ordered Zr₀.₇₅Ti₀.₂₅MoGe [Pm] | LDA (remark: doubtful: it includes the strain energy of another functional's geometry) | energy relative to the composition-weighted average of ZrMoGe and TiMoGe in their Pnma forms 9.628 meV per atom